Computed values

Formula & observed & Method & Remark & Result \\
\hline
Pnma SrHfO3(010) on Pnma CaZrO3(010) & - & r2SCAN+rVV10 & - & ideal work of separation (W$_{sep}$) 3.09 J m⁻²; shortest nearest-neighbor distance across the interface 2.07 angstrom; interface dipole barrier 1.37 eV \\
cubic ZnSe (100) on a tetragonal Ag$_{2}$ZnSnS$_{4}$ (001) substrate & - & r2SCAN+rVV10 & - & ideal work of separation (W$_{sep}$) 1.08 J m⁻²; shortest nearest-neighbor distance across the interface 2.44 angstrom; interface dipole barrier 1.05 eV \\
cubic Co$_{2}$MnSi (110) on a cubic CaS (100) substrate & - & r2SCAN+rVV10 & this method failed a lab check: work of separation & ideal work of separation (W$_{sep}$) 0.909 J m⁻² \\
In (101)/orthorhombic perovskite-structured LaScO$_{3}$ (001) & - & r2SCAN+rVV10 & this method failed a lab check: a work of adhesion's change between two substrates & separation work 0.730 J m⁻²; work of adhesion (capped at twice the metal surface energy) 0.727 J m⁻²; contact angle (CA) 66.0 deg \\
cubic AgCl (100) on an orthorhombic CaZrO$_{3}$ (010) substrate & - & r2SCAN+rVV10 & - & ideal work of separation (W$_{sep}$) 1.27 J m⁻²; shortest nearest-neighbor distance across the interface 2.31 angstrom; interface dipole barrier 0.575 eV \\
Fm-3m Au(110) on Pm-3m YbHg(110), fit 2 & - & r2SCAN+rVV10 & - & ideal work of separation (W$_{sep}$) 2.70 J m⁻²; shortest nearest-neighbor distance across the interface 2.84 angstrom; Φ(Au) − Φ(YbHg) 1.55 eV \\
rhombohedral PtTe (0001) on a hexagonal BN (0001) substrate & - & r2SCAN+rVV10 & this method failed a lab check: work of separation & ideal work of separation (W$_{sep}$) 0.334 J m⁻² \\
Fm-3m LiF(100) on I4/mmm BaO2(001) & - & r2SCAN+rVV10 & - & ideal work of separation (W$_{sep}$) 0.346 J m⁻²; shortest nearest-neighbor distance across the interface 2.39 angstrom; interface dipole barrier -0.0409 eV \\
cubic Cu (111) on a tetragonal ZnF$_{2}$ (110) substrate & - & r2SCAN+rVV10 & this method failed a lab check: work of separation & ideal work of separation (W$_{sep}$) 0.765 J m⁻² \\
Pt(001) on MgO(110) (rock salt structure) & Pt on MgO: work of adhesion 1.51 J/m² ((100) face, solid metal particles, ultrahigh vacuum, GISAXS particle shape) & r2SCAN+rVV10 & this method failed a lab check: a work of adhesion's change between two substrates & separation work 2.05 J m⁻²; work of adhesion (capped at twice the metal surface energy) 2.05 J m⁻²; contact angle (CA) 100 deg \\
cubic NaF (100) on a cubic PbS (100) substrate & - & r2SCAN+rVV10 & - & ideal work of separation (W$_{sep}$) 0.304 J m⁻²; shortest nearest-neighbor distance across the interface 3.02 angstrom; interface dipole barrier -0.505 eV \\
tetragonal AlGaAs$_{2}$ (100) [zincblende (110)] on a rhombohedral RbLaO$_{2}$ (10-14) substrate, fit 2 & - & r2SCAN+rVV10 & - & ideal work of separation (W$_{sep}$) 0.753 J m⁻²; shortest nearest-neighbor distance across the interface 1.74 angstrom; interface dipole barrier 2.12 eV \\